First-principles data

As1 Se2 Y3 [Immm] was studied in anisotropic Eliashberg theory in PBEsol, where its superconducting temperature by anisotropic Eliashberg theory equals 0.2 K. LiRu2Si [Fm-3m] was studied in anisotropic Eliashberg theory in PBEsol, where its superconducting temperature by anisotropic Eliashberg theory equals 4.9 K.